First-principles data

Compound, Symmetry, Functional, Electron-phonon coupling λ with 0.1 holes per atom in r2SCAN, Logarithmic mean energy of the phonons that couple with 0.1 holes per atom in r2SCAN [meV], Superconducting temperature by anisotropic theory with 0.1 holes per atom in r2SCAN [K], Superconducting temperature with 0.1 holes per atom in r2SCAN [K]
Cu2HgSiTe2Se2, C2, r2SCAN, 0.31, 9.4, 0.0, 0.0